r²SCAN gives an O atom (bonded to 3 Ga; 3.02 Å from the defect) at an O vacancy (charge +2; the missing O was bonded to 2 In and 2 Ga; nearest metals Ga at 2.1 Å, In at 2.3 Å, Ga at 2.4 Å, In at 2.7 Å and Ga at 3.3 Å) in amorphous In-Ga-Zn oxide (In:Ga:Zn = 2:3:1) (remark: such values missed their lab check; a learned potential made the glass; the sign means little, as η is near 1) a ¹⁷O C_Q of 4.58 MHz and a quadrupole asymmetry parameter η of 0.96.
LAK on r²SCAN geometries predicts that an O atom (bonded to 1 Ga and 2 Zn; 3.79 Å from the defect) at interstitial H (charge -1; as a hydroxyl; nearest metals Ga at 2.2 Å, Ga at 2.5 Å, Zn at 2.6 Å, Zn at 2.6 Å and Zn at 2.9 Å) in amorphous Ga-Zn oxide (Ga:Zn = 1:5) (remark: such values missed their lab check; a learned potential made the glass; it may ionize in a larger cell; metals trap two of the electrons, and in HSE06 such forms are almost never as stable as charge +1) has a ¹⁷O C_Q of -4.56 MHz.
HSE06 on r²SCAN geometries gives an O atom (bonded to 4 In; 3.28 Å from the defect) at an O vacancy (charge +2; the missing O was bonded to 1 In and 2 Zn; nearest metals In at 2.2 Å, Zn at 2.3 Å, Zn at 2.5 Å, In at 3.2 Å and In at 3.7 Å) in amorphous InZnO_x (In/Zn = 5/1) (remark: such values missed their lab check; a learned potential made the glass) a ¹⁷O C_Q of 3.35 MHz.
LAK on r²SCAN geometries gives an O atom (bonded to 4 Zn; 3.57 Å from the defect) at an O vacancy with one H 4.3 Å away (charge -1; as H on metal; the missing O was bonded to 2 In and 2 Zn; the metals nearest to the vacant site are In at 1.7 Å, Zn at 1.9 Å, Zn at 2.0 Å, Zn at 2.6 Å and Zn at 3.3 Å) in amorphous In-Ga-Zn oxide (In:Ga:Zn = 1:1:2) (remark: such values missed their lab check; a learned potential made the glass; it may ionize in a larger cell; metals trap two of the electrons, and in HSE06 such forms are almost never as stable as charge +1; includes a lasting rearrangement of the glass) a ¹⁷O C_Q of 3.38 MHz.
r²SCAN with semicore states gives an O atom (bonded to 1 In and 3 Zn at 1.98 to 2.33 Å) in amorphous InZnO_x (In/Zn = 1/3) (quenched, defect-free, sample ID 5) (remark: such values missed their lab check; a learned potential made the glass) a ¹⁷O C_Q of 2.69 MHz.
r²SCAN with semicore states gives an O atom (bonded to 3 Ga at 1.87 to 2.04 Å) in amorphous InGaO_x (In/Ga = 1/2) (quenched, defect-free, sample ID 4) (remark: such values missed their lab check; a learned potential made the glass) a ¹⁷O C_Q of 6.07 MHz.
LAK on r²SCAN geometries gives an O atom (bonded to 3 Ga at 1.80 to 1.94 Å) in glassy Ga$_{2}$O$_{3}$ (quenched, defect-free, sample ID 7) (remark: such values missed their lab check; a learned potential made the glass; the sign means little, as η is near 1) a ¹⁷O C_Q of -4.84 MHz.
HSE06 on r²SCAN geometries predicts that an O atom (bonded to 3 In and 1 Zn; 3.69 Å from the defect) at an O vacancy with one H 3.6 Å away (charge -1; as H on metal; the missing O was bonded to 3 In and 1 Zn; the metals nearest to the vacant site are In at 1.7 Å, In at 2.0 Å, In at 2.3 Å, In at 3.5 Å and In at 3.9 Å) in amorphous phase of In-Ga-Zn-O with 10:1:1 cation stoichiometry (remark: such values missed their lab check; a learned potential made the glass; it may ionize in a larger cell; metals trap two of the electrons, and in HSE06 such forms are almost never as stable as charge +1) has a ¹⁷O C_Q of 1.47 MHz.
LAK on r²SCAN geometries gives an O atom (bonded to 3 Ga; 2.05 Å from the defect) at an O vacancy with two H 3.9 and 4.1 Å away (charge 0; as two H on metals; the missing O was bonded to 3 Ga; the metals nearest to the vacant site are Ga at 2.1 Å, Ga at 2.1 Å, Ga at 2.8 Å, Ga at 2.9 Å and Ga at 2.9 Å) in amorphous InGaO_x (In/Ga = 1/5) (remark: such values missed their lab check; a learned potential made the glass; includes a lasting rearrangement of the glass) a ¹⁷O C_Q of 5.92 MHz.
HSE06 on r²SCAN geometries predicts that an O atom (bonded to 3 In and 1 Ga; 2.85 Å from the defect) at an O vacancy holding one H (charge +1; as H on metal; the missing O was bonded to 2 In and 2 Ga; nearest metals Ga at 1.8 Å, In at 2.2 Å, Ga at 2.3 Å, In at 2.4 Å and Ga at 3.4 Å) in amorphous InGaO_x (In/Ga = 2/1) (remark: such values missed their lab check; a learned potential made the glass; the structure isn't a minimum in HSE06) has a ¹⁷O C_Q of -2.74 MHz.
r²SCAN predicts that an O atom (bonded to 2 In and 2 Zn; 3.22 Å from the defect) at an O vacancy with one H 2.6 Å away (charge -1; as H on metal; the missing O was bonded to 2 In and 2 Zn; the metals nearest to the vacant site are In at 1.6 Å, In at 1.9 Å, Zn at 2.6 Å, Zn at 2.7 Å and Zn at 2.9 Å) in amorphous phase of In-Ga-Zn-O with 5:1:6 cation stoichiometry (remark: such values missed their lab check; a learned potential made the glass; it may ionize in a larger cell; metals trap two of the electrons, and in HSE06 such forms are almost never as stable as charge +1) has a ¹⁷O C_Q of 2.11 MHz and a quadrupole asymmetry parameter η of 0.42.
r²SCAN gives an O atom (neighbours Ga at 1.84 Å (which has 4 O), Zn at 1.94 Å (3 O), In at 2.19 Å (5 O), In at 2.50 Å (5 O); H at 2.25 Å; 2.25 Å from the defect) at an O vacancy holding one H (charge -1; as H on metal; the missing O was bonded to 2 In and 1 Zn; nearest metals In at 1.8 Å, In at 1.9 Å, Zn at 2.2 Å, Ga at 3.3 Å and Zn at 3.5 Å) in amorphous InGaZnO$_{4}$ quenched at 3 K/ps (remark: such values missed their lab check; a learned potential made the glass; it may ionize in a larger cell; metals trap two of the electrons, and in HSE06 such forms are almost never as stable as charge +1) a ¹⁷O C_Q of 2.13 MHz and a quadrupole asymmetry parameter η of 0.81.